Calculated properties

Crystal; Symmetry; Method; Lowest q = 0 optical phonon frequency ν_opt (minus sign if imaginary) [cm-1]
RuAu3; Pm-3m; DFT (r2SCAN); 81.76